{"compound": "Fm-3m CaO(100) on R-3m B(11-20)", "method": "r²SCAN+rVV10", "ideal work of separation [J m-2]": 1.52, "minimum atom–atom distance between film and substrate [Å]": 1.36, "interfacial dipole [eV]": -2.54}
{"compound": "orthorhombic ScSi(001)/cubic CaF2(111), fit 3", "method": "r²SCAN+rVV10 with HSE06 band edges", "remark": "this method failed a lab check: a barrier's change between two metals on one substrate", "Ec − EF at the interface [eV]": 2.33, "EF − Ev at the interface [eV]": 7.16}
{"compound": "cubic RbH(110)/rhombohedral Bi2Te2S(0001)", "method": "r²SCAN+rVV10", "ideal work of separation [J m-2]": 0.211, "minimum atom–atom distance between film and substrate [Å]": 3.42, "interfacial dipole [eV]": -1.07}
{"compound": "trigonal CaMg2Sb2(0001)/cubic Cs2GeF6(111) heterojunction", "method": "r²SCAN+rVV10 with HSE06 band edges", "hole barrier from CaMg2Sb2 into Cs2GeF6 [eV]": 7.01, "electron barrier from Cs2GeF6 into CaMg2Sb2 [eV]": -0.610}
{"compound": "In0.625Ga0.375As0.5P0.5/In0.75Al0.25As0.8125P0.1875 on InP(001)", "method": "HSE06 + SOC", "electron barrier from In0.625Ga0.375As0.5P0.5 into In0.75Al0.25As0.8125P0.1875 [eV]": 0.0780, "hole barrier from In0.625Ga0.375As0.5P0.5 into In0.75Al0.25As0.8125P0.1875 [eV]": 3.95e-05, "calculated band gap of In0.625Ga0.375As0.5P0.5 [eV]": 0.980, "calculated band gap of In0.75Al0.25As0.8125P0.1875 [eV]": 1.06}
{"compound": "cubic HfC(100)/cubic CuI(110)", "method": "r²SCAN+rVV10 with HSE06 band edges", "remark": "this method failed a lab check: a barrier's change between two metals on one substrate", "Ec − EF at the interface [eV]": 1.97, "EF − Ev at the interface [eV]": 0.584}
{"compound": "Sc2O3(110) with a Ni(111) overlayer", "method": "r²SCAN+rVV10 with HSE06 band edges", "Ec − EF at the interface [eV]": 2.37}
{"compound": "orthorhombic BeAl2O4(100)/hexagonal MoS2(0001) heterojunction", "method": "r²SCAN+rVV10 with HSE06 band edges", "hole barrier from BeAl2O4 into MoS2 [eV]": -0.818, "electron barrier from MoS2 into BeAl2O4 [eV]": 6.14}